According to r²SCAN+rVV10, Hf0.5Zr0.5O2 in the polar orthorhombic Pca2_1 structure with La replacing 3.12% and Gd replacing 3.12% of the cations, charge-balanced by vacancies on 1.56% of the O sites (stress-free, Hf15Zr15LaGdO63 SQS supercell, one configuration) has a crystallographic density of 8.169 g/cc and an effective polar phonon wavenumber of 299 cm-1. At the RPBE on r²SCAN+rVV10 geometries level, one Ca atom on free-standing monolayer 1H-WS2 with two neighbouring empty S columns (remark: the same calculation in r2SCAN+rVV10 missed its lab check) shows a binding energy at the most stable site, relative to the free atom (positive = bound) of 2.95 eV, a saddle-point energy for passing through, measured from the free-atom limit of 1.75 eV, a relative energy of the deepest site (zero: adatom on pristine sheet) of -2.70 eV and an ETS for penetration vs. adatom on the pristine sheet of 2.00 eV.